DFT results

Within RPBE//rev-vdW-DF2, the elementary step CH$_{3}$OH* → CH$_{3}$O* + H* on F-covered Ir(211) with 12.8 preadsorbed F atoms per nm² (1.09 nm² cell) (remark: the barrier may be far too high, as the path may not begin at the reactant's lowest pose) is found to have an activation energy (E$_{a}$) relative to the adsorbed reactant state of 2.30 eV and a transition-state destabilisation relative to the clean surface, both energies referenced to the gas (positive = less stable) of 0.97 eV.
the decomposition of chemisorbed or physisorbed HCHO to surface-bound HCO and H on Al/Ru-terminated RuAl(110) was studied in r2SCAN+rVV10//rev-vdW-DF2 (remark: the same calculation in rev-vdW-DF2 missed its lab check; the slab's lower magnetic state isn't used), where its activation energy (E$_{a}$) relative to the adsorbed reactant state equals 0.02 eV and its E$_{a}$,app (from the gas-phase reactant) equals -1.97 eV.